Computed values

Li3CrF6 (space group R3)
functional: HSE06
computed band gap: 6.0 eV